{"compound": "CuPt-ordered GaP0.5As0.5", "space_group": "#160", "system": "ε_biax = -0.5% in the (0001) plane", "method": "HSE06", "calculated direct gap Eg,dir [eV]": 1.948, "measured": "GaP0.5As0.5 (alloy, F-43m): smallest direct gap = 2.04 eV (polycrystal, 1e+17 carriers per cm³, 300 K, electroreflectance)"}
{"compound": "TiNbRu3Ga", "space_group": "Amm2", "method": "HISS", "volume per atom [Å3/atom]": 14}
{"compound": "Ba2SiO4", "space_group": "#139", "method": "HSE06", "calculated bandgap energy [eV]": 4.5}
{"compound": "orthorhombic perovskite YInO3", "system": "ε_biax = +0.8% in the (010) plane", "method": "PET-OMat-S+D3(BJ) (machine-learned potential)", "strain energy [meV per atom]": 1.217, "mean biaxial stress (tension positive) [GPa]": 1.803}
{"compound": "Sc3GaPb", "space_group": "Pm-3m", "method": "LDA", "minimum optical phonon frequency ω_min at the Γ point (imaginary modes negative) [cm^-1]": 61.00}
{"compound": "Ca2InGaN2", "space_group": "#99", "system": "under 3 GPa", "method": "HISS", "remark": "without LO-TO splitting", "ω_max(Γ) [cm^-1]": 766}
{"compound": "GaAl2As2Bi", "space_group": "#8", "method": "PET-OMat-S (machine-learned potential)", "minimum optical phonon frequency ω_min at the Γ point (imaginary modes negative) [cm^-1]": 56.78, "orientation-averaged phonon thermal conductivity at room temperature [W m⁻¹ K⁻¹]": 12.96, "direction-averaged lattice contribution to the thermal conductivity at room temperature with every element isotopically pure [W m⁻¹ K⁻¹]": 13.03}
{"compound": "MgAu2ZnGa", "space_group": "#156", "method": "BEEF-vdW", "formation energy per atom [eV per atom]": -0.3}